Computed values

the reaction CH3CH2I* → C2H5* + I* on Rh(111) precovered with 9.9 F per nm², 1.01 nm² cell; rev-vdW-DF2 (remark: this method missed its lab check on clean surfaces' barriers; any barrier to entering the layer is left out); apparent activation barrier, referenced to the gas-phase reactant -1.25 eV
dissociation of adsorbed SiH2I2 into SiH2I* and I* on the Co/Si-terminated (100) surface of CoSi at an I precoverage of 5.1 nm⁻², surface cell area 1.17 nm²; r2SCAN+rVV10//rev-vdW-DF2 (remark: the same calculation in rev-vdW-DF2 missed its lab check on clean surfaces' barriers; the layer rearranges into a higher form than its reference, and a lower one may exist; the search may have missed a lower arrangement of the layer; any barrier to entering the layer is left out; only an estimate, as no saddle converged; the slab's lower magnetic state isn't used); apparent activation barrier, referenced to the gas-phase reactant 0.85 eV